Crystal & Symmetry & Functional & Remark & Mean altermagnetic splitting in HSE06 [eV] \\
\hline
sodium manganese(III) oxide & I41/amd & a study of an altermagnet's splitting in HSE06 (with r²SCAN's k-mesh correction) & from a coarse k-mesh & 0.082 \\
MnBO3 & C2/c & a test of r²SCAN+U's magnetic order (no splitting calculated) & - & 0.000 \\
CsVO2 & Pnma & a test of r²SCAN+U's magnetic order (no splitting calculated) & - & 0.000 \\
alpha-cobalt diiodide & - & a test of r²SCAN+U+rVV10's magnetic order (no splitting calculated) & - & 0.000 \\
Cu3Sr2O4Cl2 & I4/mmm & a test of r²SCAN's magnetic order (no splitting calculated) & - & 0.000 \\
Fe2AuF3 & I-4m2 & a test of r²SCAN+U's magnetic order (no splitting calculated) & - & 0.000 \\
TcCl2F2 & P-421m & a test of r²SCAN's magnetic order (no splitting calculated) & - & 0.000 \\
Mn3HF5 & Pmn21 & a study of an altermagnet's splitting in HSE06 (with r²SCAN+U's k-mesh correction) & from a coarse k-mesh & 0.076 \\
Ga2Co2Se2S3 & C2 & a study of an altermagnet's splitting in HSE06 (with r²SCAN's k-mesh correction) & - & 0.154 \\
LiCrSe2 & Pnnm & a test of r²SCAN's magnetic order (no splitting calculated) & - & 0.000 \\
Mn2PrNaO6 & Pmn21 & a study of an altermagnet's splitting in HSE06 (with r²SCAN's k-mesh correction) & from a coarse k-mesh & 0.018 \\
TaRuNa2O6 & P21/c & a study of an altermagnet's splitting in HSE06 (with r²SCAN's k-mesh correction) & - & 0.021 \\
RuSrF5 & C2/c & a test of r²SCAN's magnetic order (no splitting calculated) & - & 0.000 \\
rutile nickel difluoride & - & a study of an altermagnet's splitting in HSE06 (with r²SCAN+U's k-mesh correction) & from a coarse k-mesh & 0.042 \\
RhPtCa2O6 & C2/m & a test of r²SCAN's magnetic order (no splitting calculated) & - & 0.000 \\
VCoCsF6 & Imma & a test of r²SCAN+U's magnetic order (no splitting calculated) & - & 0.000 \\
CrCo2I6 & Pnnm & a study of an altermagnet's splitting in HSE06 (with r²SCAN+U+rVV10's k-mesh correction) & - & 0.044 \\
Cr2MnLi2F10 & P42nm & a test of r²SCAN+U's magnetic order (no splitting calculated) & - & 0.000 \\
Mn2PN3 & Cmc21 & a study of an altermagnet's splitting in HSE06 (with r²SCAN's k-mesh correction) & - & 0.052 \\
FeClF2 & Cc & a study of an altermagnet's splitting in HSE06 (with r²SCAN+U's k-mesh correction) & - & 0.026 \\
Mn2CoCs2Te4 & P4222 & a study of an altermagnet's splitting in HSE06 (with r²SCAN+rVV10's k-mesh correction) & from a coarse k-mesh & 0.026 \\
NaMn2SbSe & P4mm & a study of an altermagnet's splitting in HSE06 (with r²SCAN's k-mesh correction) & from a coarse k-mesh & 0.299 \\
Nb3Se2I4 & Cc & a study of an altermagnet's splitting in HSE06 (with r²SCAN+rVV10's k-mesh correction) & from a coarse k-mesh & 0.061 \\
CoGd6Cl10 & P-1 & a test of r²SCAN+rVV10's magnetic order (no splitting calculated) & - & 0.000 \\
V2Fe3SbO12 & Cc & a study of an altermagnet's splitting in HSE06 (with r²SCAN+U's k-mesh correction) & from a coarse k-mesh & 0.098 \\
MnCeAsO & P4/nmm & a test of r²SCAN's magnetic order (no splitting calculated) & - & 0.000 \\
RuLuBa2O6 & Fm-3m & a test of r²SCAN's magnetic order (no splitting calculated) & - & 0.000 \\
OsRh2LiO6 & Pmn21 & a test of r²SCAN's magnetic order (no splitting calculated) & - & 0.000 \\
LiFe2VS4 & P-42m & a test of r²SCAN+rVV10's magnetic order (no splitting calculated) & - & 0.000 \\
FeCH3PO3·H2O & Pc & a test of r²SCAN+rVV10's magnetic order (no splitting calculated) & - & 0.000 \\
LiCuMnSe2 & I-4 & a study of an altermagnet's splitting in HSE06 (with r²SCAN's k-mesh correction) & from a coarse k-mesh & 0.109 \\
VCr2F6 & P21/c & a test of r²SCAN+U's magnetic order (no splitting calculated) & - & 0.000 \\